NbAu4 (I4/m) / DFT-HSE06 / formation enthalpy 0.0 eV per atom
CdNiPtTi (I-4m2) / DFT-r2SCAN / formation enthalpy -0.5 eV per atom
InB4N3P2 (R3m) / revTPSS (remark: doubtful: it includes the strain energy of another functional's geometry) / formation enthalpy 0.0 eV per atom
HfZnN2 (I41/amd) / DFT-r2SCAN / formation enthalpy -1.2 eV per atom
PdAuSn4 (P4/mmm) / WC / formation enthalpy -0.3 eV per atom
Fe2TiSi3 (Cmmm) / DFT-r2SCAN / formation enthalpy -0.1 eV per atom
ZnSiO3 (R3c) / DFT-PBEsol / formation enthalpy -2.2 eV per atom; vs experimental value: ZnSiO3 (phase not stated): formation enthalpy = -1260 kJ/mol (298 K)
Ba2SiGeTe6 (P-1), P-1 order with 0% unlike pairs / DFT-r2SCAN / formation enthalpy -0.9 eV per atom
ScYN2 (C2/m) / DFT-r2SCAN / formation enthalpy -2.1 eV per atom
Mg2HfZrRh2Ga2 (Fmm2) / DFT-PBEsol / formation enthalpy -0.5 eV per atom
InNi2ScN (P4/mmm) / BEEF-vdW / formation enthalpy -0.3 eV per atom
CSe2 (Pa-3) / DFT-HSE06 (remark: doubtful: it includes the strain energy of another functional's geometry) / formation enthalpy 0.7 eV per atom
BaSrLaTaO6 (Cm) / DFT (LDA) (remark: doubtful: it includes the strain energy of another functional's geometry) / formation enthalpy -3.4 eV per atom
SrAg2SnSe4 (I-42m) / DFT-r2SCAN / formation enthalpy -0.8 eV per atom
V2SnS6 (C2/m), spins ferromagnetic / rev-vdW-DF2 / formation enthalpy -0.8 eV per atom
V2MoS2Se4 (P3m1) / DFT (LDA) (remark: doubtful) / formation enthalpy -0.8 eV per atom
Zr2BiNaO6 (C2/m) / DFT-HSE06 / formation enthalpy -2.5 eV per atom
Mo2Ta2S7Te (P3m1) / vdW-DF3-opt1 / formation enthalpy -1.0 eV per atom
Al4Fe3Mn2 (P-3m1) / mBEEF (remark: doubtful: it includes the strain energy of another functional's geometry) / formation enthalpy -0.2 eV per atom
Al5Ni2Ti (I4/mmm) / DFT-PBEsol / formation enthalpy -0.6 eV per atom
K2MoOCl5 (I4mm) / DFT-PBEsol / formation enthalpy -1.6 eV per atom
AuSbO2 (P63/mmc) / LAK (remark: doubtful: it includes the strain energy of another functional's geometry) / formation enthalpy -0.7 eV per atom
AlGaIn5As7 (R3m) / vdW-DF-cx (remark: doubtful: it includes the strain energy of another functional's geometry) / formation enthalpy -0.1 eV per atom
RuAg (Pm-3m) / MS2 / formation enthalpy 0.9 eV per atom
Pt2VTa5 (P-4m2), spins ferromagnetic / DFT-PBEsol / formation enthalpy -0.4 eV per atom
Au7Ir (Fm-3m) / DFT-PBEsol / formation enthalpy 0.2 eV per atom
WRu6Si5 (Cmmm) / DFT-r2SCAN / formation enthalpy -0.4 eV per atom
Al2Pd5Yb (I4/mmm) / DFT-PBEsol (remark: doubtful) / formation enthalpy -0.9 eV per atom
AlInS2 (I-42d) / RPA@r²SCAN / formation enthalpy -1.0 eV per atom
Sr3CaO4 (Cmmm) / MACE-MPA-0 (machine-learned potential) / formation enthalpy -2.9 eV per atom
Sn2Cu5Pd (Pmm2) / DFT-PBEsol / formation enthalpy -0.1 eV per atom
NpS2 (P4/nmm) / DFT-r2SCAN / formation enthalpy -1.8 eV per atom